DFT results

According to r2SCAN, MgZr2Ta3C6 (space group #164) has a density of 9.59 g/cm³, an energy above competing phases of 71 meV/atom, a cohesive energy of 7.51 eV/atom and a states at Fermi level of 0.19 per eV per atom.
According to r2SCAN, Cr4ZrN5 (space group #87) has a density of 6.33 g/cm³, an energy above competing phases of 59 meV/atom, a cohesive energy of 5.38 eV/atom and a states at Fermi level of 0.23 per eV per atom.
According to r2SCAN+U+rVV10, Ca2Ni3O8 (space group #12) has a density of 4.49 g/cm³ and an energy above competing phases of 35 meV/atom.
At the r2SCAN level, Ba2PtH4 (space group Pbcm) shows a density of 6.10 g/cm³, an energy above competing phases of 27 meV/atom and a cohesive energy of 3.40 eV/atom.
At the r2SCAN level, Sr2ErNbO6 (space group C2/m) shows a density of 6.32 g/cm³ and an energy above competing phases of 7 meV/atom.
According to r2SCAN+U, CuAl2O4H (space group #166) has a density of 4.32 g/cm³ and an energy above competing phases of 17 meV/atom.
At the r2SCAN level, LiTiW3Si8N16 (space group #187) shows a density of 5.63 g/cm³, an energy above competing phases of 75 meV/atom, a cohesive energy of 6.10 eV/atom and a states at Fermi level of 0.14 per eV per atom.
At the HSEsol level, LiMg15Ge16Sb31S (space group P1) shows a density of 4.60 g/cm³ and an energy above competing phases of 123 meV/atom.
According to r2SCAN, SrCaBiTaO6 (space group #146) has a density of 7.00 g/cm³, an energy above competing phases of 16 meV/atom and a cohesive energy of 5.93 eV/atom.
At the r2SCAN level, CeZr2N4 (space group #63) shows a density of 6.81 g/cm³, an energy above competing phases of -12 meV/atom, a cohesive energy of 6.69 eV/atom and a states at Fermi level of 0.01 per eV per atom.
According to r2SCAN+rVV10, (CH4)12(CSe2) (space group C2) has a density of 0.97 g/cm³, an energy above competing phases of 34 meV/atom and a cohesive energy of 3.66 eV/atom.
At the r2SCAN level, Tl3BiSe3 (space group #160) shows a density of 7.84 g/cm³, an energy above competing phases of 51 meV/atom and a cohesive energy of 2.73 eV/atom.
At the r2SCAN+U+rVV10 level, TlGd2CuO4 (space group #11) shows a density of 7.90 g/cm³ and an energy above competing phases of 52 meV/atom.
According to r2SCAN+rVV10, Ge3Si37C40 (space group Cm) has a density of 3.46 g/cm³, an energy above competing phases of 28 meV/atom and a cohesive energy of 6.51 eV/atom.
At the r2SCAN level, YScBe7 (space group #166) shows a density of 3.00 g/cm³, an energy above competing phases of 74 meV/atom, a cohesive energy of 3.97 eV/atom and a states at Fermi level of 0.30 per eV per atom.
At the r2SCAN+U+rVV10 level, PbCu2O3 (space group #12) shows a density of 7.36 g/cm³.